First-principles data

Q: What does r2SCAN meta-GGA give for the Cl_O-Si_Al associate in corundum (alumina) (charge 0, C1 symmetry, atom: the defect's Si, with 3 O as neighbours)?
A: The single-atom spring constant k_max along the stiffest direction with all other atoms clamped is 31.5 eV/Å², the middle eigenvalue of the on-site force-constant matrix with all other atoms held fixed is 30.1 eV/Å² and the minimum principal value of the onsite force-constant tensor Φ_ii (all other atoms clamped) is 25.9 eV/Å².

Task: estimate the r2SCAN meta-GGA result for the C_As-H_i associate in CuAu-I ordered In0.5Ga0.5As (#115) (In and Ga in alternate (001) planes (the real alloy is mostly random), charge 0, Cs symmetry, atom: the defect's H, with 1 C as neighbours) (remark: the structure may be metastable in r2SCAN).
Answer: single-atom spring constant k_max along the stiffest direction with all other atoms clamped 28.0 eV/Å², middle eigenvalue of the on-site force-constant matrix with all other atoms held fixed 2.28 eV/Å², minimum principal value of the onsite force-constant tensor Φ_ii (all other atoms clamped) 1.84 eV/Å² and harmonic zero-point energy difference (H minus D) 75 meV

Task: estimate the r2SCAN meta-GGA result for the Si_Ga-O_i associate in monoclinic gallium oxide (charge +1, at a 4-fold site of Ga and a 3-fold site of O, Cs symmetry, atom: the defect's Si, with 4 O as neighbours).
Answer: single-atom spring constant k_max along the stiffest direction with all other atoms clamped 48.3 eV/Å², middle eigenvalue of the on-site force-constant matrix with all other atoms held fixed 47.2 eV/Å² and minimum principal value of the onsite force-constant tensor Φ_ii (all other atoms clamped) 37.2 eV/Å²

Q: What does r2SCAN meta-GGA give for interstitial F next to interstitial F in wurtzite GaN (P63mc) (charge -1, Cs symmetry, atom: the defect's F with the longer distance to its nearest Ga, with 3 Ga and 1 N as neighbours)?
A: The single-atom spring constant k_max along the stiffest direction with all other atoms clamped is 16.3 eV/Å², the middle eigenvalue of the on-site force-constant matrix with all other atoms held fixed is 9.21 eV/Å² and the minimum principal value of the onsite force-constant tensor Φ_ii (all other atoms clamped) is 6.41 eV/Å².